Computed values

SnO with Na impurities at 10^17 cm⁻³, grown at 300 °C under conditions corresponding to 1 on a scale from anion-poor (0) to anion-rich (1)
functional: VASP (PBEsol with hybrid band edges)
acceptor transition level relative to the VBM: 0.0606 eV

Cu2O, doped with 10^18 cm⁻³ Li, grown at 750 °C with anion share 0.8
functional: VASP (PBEsol with hybrid band edges)
acceptor transition level relative to the VBM: 0.145 eV
log10 of the compensating charge concentration in cm⁻³: 18.73
base-10 logarithm of the equilibrium solubility in cm⁻³: 20.71
μ − μ_sat: -0.550 eV

AlN with 35% GaN, doped with 10^15 cm⁻³ Mg, grown at 1400 °C with anion share 1
functional: HSE (33% exact exchange)
acceptor transition level relative to the VBM: 0.752 eV

niobium-doped WSe2 with a dopant concentration of 10^20.52 cm⁻³, annealed at 1050 °C after growth at 1100 °C, an anion share of 0.65 and a hydrogen partial pressure of 10^0 bar
functional: HSE06 with PBEsol spin-orbit shift
acceptor transition level relative to the VBM: 0.139 eV

AlN with 2% GaN, doped with 10^15 cm⁻³ Mg, grown at 1275 °C with anion share 1 and 10^0 bar of hydrogen, annealed at 1275 °C
functional: VASP (PBEsol with hybrid band edges)
remark: hydrogen from H2 or its compound with the anion, whichever gives it the lower chemical potential
acceptor transition level relative to the VBM: 1.20 eV

aluminum-doped GeO2 containing 45 mol% SnO2, with a dopant concentration of 10^15.6 cm⁻³, after growth in 10^0 bar of hydrogen at 700 °C and anion share 1 followed by annealing at 700 °C
functional: HSE with 33% exact exchange
remark: hydrogen from H2 or its compound with the anion, whichever gives it the lower chemical potential
acceptor transition level relative to the VBM: 0.915 eV

ZnTe:As,O ([As] = 10^16.7 cm⁻³, [O] = 10^17.4 cm⁻³) grown at 700 °C with anion share 0
functional: VASP (PBEsol with hybrid band edges)
acceptor transition level relative to the VBM: 0.0495 eV
log10 of the compensating charge concentration in cm⁻³: 14
μ − μ_sat: 0.716 eV

magnesium-doped GaN with a dopant concentration of 10^15.5 cm⁻³, annealed at 900 °C after growth at 900 °C, an anion share of 1 and a hydrogen partial pressure of 10^0 bar
functional: HSE (33% exact exchange)
remark: hydrogen from H2 or its compound with the anion, whichever gives it the lower chemical potential
acceptor transition level relative to the VBM: 0.461 eV

phosphorus-doped ZnTe with a dopant concentration of 10^17.05 cm⁻³, annealed at 400 °C after growth at 900 °C, an anion share of 0.4 and a hydrogen partial pressure of 10^0 bar
functional: HSE (33% exchange) with PBEsol spin-orbit shift
acceptor transition level relative to the VBM: 0.0447 eV

zinc-doped GaP with a dopant concentration of 10^17.2 cm⁻³, annealed at 500 °C after growth at 500 °C, an anion share of 0 and a hydrogen partial pressure of 10^−2 bar
functional: HSE (33% exact exchange) defect calculations
acceptor transition level relative to the VBM: 0.0474 eV

MoSe2 with Nb impurities at 10^20.67 cm⁻³, grown at 1100 °C under conditions corresponding to 0.7 on a scale from anion-poor (0) to anion-rich (1)
functional: HSE06 with charged-cell correction
acceptor transition level relative to the VBM: 0.151 eV

GaP with a GaAs content of 24% and beryllium doping of 10^18.5 cm⁻³, for a growth temperature of 950 °C and an anion share of 0.5
functional: HSE (33% exact exchange) with charged-cell correction
acceptor transition level relative to the VBM: 0.0347 eV

CuI, doped with 10^18.5 cm⁻³ Zn, grown at 350 °C with anion share 0.6
functional: HSE (33% exact exchange) with PBEsol spin-orbit shift
acceptor transition level relative to the VBM: 0.150 eV

lithium-doped ZnO with a dopant concentration of 10^15.3 cm⁻³, annealed at 950 °C after growth at 950 °C, an anion share of 1 and a hydrogen partial pressure of 10^0 bar
functional: HSE (33% exact exchange) with charged-cell correction
remark: hydrogen from H2 or its compound with the anion, whichever gives it the lower chemical potential
acceptor transition level relative to the VBM: 0.499 eV

GaAs with an AlAs content of 33% and beryllium doping of 10^17.53 cm⁻³, for a growth temperature of 600 °C and an anion share of 0.42
functional: HSE (33% exact exchange) with Kumagai-Oba correction
acceptor transition level relative to the VBM: 0.0341 eV

WS2, doped with 10^20.7 cm⁻³ Nb, grown at 1100 °C with anion share 0.8
functional: HSE06 with charged-cell correction
acceptor transition level relative to the VBM: 0.177 eV

GaAs, doped with 10^19.55 cm⁻³ Zn, grown at 1000 °C with anion share 0.6
functional: HSE (33% exact exchange) with charged-cell correction
acceptor transition level relative to the VBM: 0.0236 eV

indium-doped GeO2 with a dopant concentration of 10^15 cm⁻³, annealed at 1000 °C after growth at 1000 °C, an anion share of 0.9 and a hydrogen partial pressure of 10^−0.5 bar
functional: VASP (PBEsol with hybrid band edges)
remark: hydrogen from H2 or its compound with the anion, whichever gives it the lower chemical potential
acceptor transition level relative to the VBM: 0.112 eV

Ga2O3 with Mg impurities at 10^18.5 cm⁻³, grown at 475 °C under conditions corresponding to 1 on a scale from anion-poor (0) to anion-rich (1)
functional: VASP (PBEsol with hybrid band edges)
acceptor transition level relative to the VBM: 1.14 eV

magnesium-doped GaAs containing 20 mol% GaP, with a dopant concentration of 10^19.2 cm⁻³, after growth in 10^−1.5 bar of hydrogen at 1000 °C and anion share 0.2 followed by annealing at 375 °C
functional: VASP (PBEsol)
acceptor transition level relative to the VBM: 0.0240 eV
μ − μ_sat: -0.123 eV

SnS with a SnSe content of 50% and thallium doping of 10^19.04 cm⁻³, for a growth temperature of 300 °C and an anion share of 1
functional: HSE (33% exact exchange)
acceptor transition level relative to the VBM: 0.00231 eV

BP, doped with 10^18.95 cm⁻³ Be, grown at 1100 °C with anion share 0.24
functional: HSE (25% exact exchange, 33% in cubic BN)
acceptor transition level relative to the VBM: 0.0820 eV

ZnTe with a ZnSe content of 11% and phosphorus doping of 10^17.62 cm⁻³, for a growth temperature of 1000 °C and an anion share of 0.31
functional: HSE (33% exact exchange)
acceptor transition level relative to the VBM: 0.0836 eV

CuGaS2:Be ([Be] = 10^19.3 cm⁻³, growth temperature 925 °C, anion share 1, Cu share 1)
functional: our DFT code (r2SCAN)
acceptor transition level relative to the VBM: 0.0851 eV
μ − μ_sat: -0.485 eV